orthorhombic SiC [Pmma] was studied in GFN1-xTB (tight binding) (remark: doubtful: it relaxed to a cell whose proportions differ from the given one's by over 8%), where its density of states N(E) averaged over approximately E_F ± 0.2 eV equals 0.167 states/eV per atom and its average Fermi velocity equals 7.080 10⁵ m/s.

Within GGA-PBE, Ta2W2CN3 [P4/mmm] (at 8 GPa) is found to have a density of states N(E) averaged over approximately E_F ± 0.2 eV of 0.531 states/eV per atom.